We ran r²SCAN+rVV10 on Li17MgFe18Se20S16 (I-4) and found that its ρ is 3.52 g cm⁻³, its energy relative to competing phases is 15 meV/atom, its energy of cohesion is 3.91 eV/atom and its total DOS at the Fermi energy is 0.17 per eV per atom.

We ran r2SCAN on Sc5Pt2Bi (Cmcm) and found that its ρ is 8.05 g cm⁻³, its energy relative to competing phases is 54 meV/atom, its energy of cohesion is 5.17 eV/atom and its total DOS at the Fermi energy is 0.86 per eV per atom.

We ran r2SCAN on GaMo3O6 (P1) and found that its ρ is 5.04 g cm⁻³, its energy relative to competing phases is 260 meV/atom and its energy of cohesion is 5.37 eV/atom.

When Cs2Te (I-42d) is calculated with r²SCAN+rVV10, the ρ is 3.59 g cm⁻³, the energy relative to competing phases is 81 meV/atom and the energy of cohesion is 2.53 eV/atom. Experiment gives Cs2Te (Pnma) a density of 4.3 g/cm³ (pycnometric).

We ran r2SCAN on Hf2Nb2Cu3 (P6/mmm) (no spin) and found that its ρ is 10.78 g cm⁻³, its energy of cohesion is 5.41 eV/atom and its total DOS at the Fermi energy is 0.853 per eV per atom.

We ran r²SCAN+U on LaCo2AlO5 (C2/c) and found that its ρ is 6.27 g cm⁻³.

We ran r2SCAN on HfMo3O6 (P21/c) and found that its ρ is 7.72 g cm⁻³, its energy relative to competing phases is 135 meV/atom, its energy of cohesion is 6.30 eV/atom and its total DOS at the Fermi energy is 0.21 per eV per atom.

When Mn5Si3C (P63/mcm) is calculated with r2SCAN, the ρ is 6.04 g cm⁻³, the energy relative to competing phases is 91 meV/atom, the energy of cohesion is 4.44 eV/atom and the total DOS at the Fermi energy is 0.47 per eV per atom.